DFT results

- Na2SiN2 (C2/m): DFT-PBEsol average distance from the Si site to its 2 nearest neighbors 1.612 Å